First-principles data

Task: estimate the r2SCAN meta-GGA result for Sn3AgRh4La2 [C222].
Answer: unit-cell edge length a 6.178 Å, unit-cell edge length b 6.180 Å and c-axis length 11.23 Å

Task: estimate the HSE06 hybrid DFT result for Ag_Zn (site 1 of 2) in ordered Mg0.25Zn0.75Se [I-42m] (1/12 substitution) (remark: doubtful: differences from other cells or methods may come from unequal k-meshes, smearings or other settings).
Answer: theoretical largest Eg near the Fermi energy 2.025 eV

Task: estimate the HSE06 hybrid DFT result for InCuCl4 [I-4].
Answer: theoretical largest Eg near the Fermi energy 2.932 eV and theoretical E_LUMO − E_HOMO 2.932 eV

Task: estimate the HSE06 hybrid DFT result for a neutral Ru vacancy in RuFeIr4 [Pmmm] (36-atom cell).
Answer: density of states within about 0.4 eV of the Fermi energy 0.711 states/eV per atom, spin polarization near the Fermi level -8.47 %, net magnetic moment of the simulation cell (spin only) 18.29 μB and largest atomic spin magnetic moment 3.498 μB

Q: What does PET-MAD-S 1.6 (machine-learned potential) give for HgZn2SSe2 [Cm]?
A: The formation energy from the elements is -0.68 eV atom⁻¹.

Q: What does GGA-PBEsol give for a neutral La vacancy (14-fold site) in La5Ag2Zn [I4/mcm] (32-atom cell, from the pure elements)?
A: The energy of formation is 1.54 eV.

Task: estimate the r2SCAN+D3(BJ) result for a 2D form of diindium pentatelluride (In2Te5) [C2/m] (layer number N = 1).
Answer: IP 5.21 eV

Q: What does r2SCAN meta-GGA give for Cd_In (site 1 of 2) in In3Te4 [R-3m] (1/12 substitution) (remark: doubtful)?
A: The density of states within about 0.4 eV of the Fermi energy is 0.207 states/eV per atom.

Q: What does HSE06 hybrid DFT give for Na substituting for Ge (site 1 of 2) in Pt2Ge [P31m] (1 in 9)?
A: The density of states within about 0.4 eV of the Fermi energy is 0.270 states/eV per atom.

Task: estimate the r2SCAN meta-GGA result for a neutral O vacancy (site 1 of 3) in BaSnNb2O8 [P-1] (36-atom cell, from the pure elements).
Answer: energy of formation 4.40 eV

Q: What does GGA-PBEsol give for neutral In_i in ordered InAs0.8Sb0.2 [Cm] (pure-element reservoirs, 30-atom supercell) (remark: doubtful)?
A: The energy of formation is 2.00 eV.

Q: What does HSE06 hybrid DFT give for Cd substituting for Cu in Cu2GeS3 [Imm2] (1 in 10)?
A: The ΔE_sub is 0.24 eV.